Simulation summary

Task: estimate the r²SCAN+rVV10 result for a Cu-on-Bi substitution in BiSbTe3 (P2/m) (alloy with an ordered atomic arrangement).
Answer: distance from the Cu atom to its nearest neighbour, Te (charge -2) 2.52 Å and displacement of the Cu atom from the lattice site (charge -2) 1.13 Å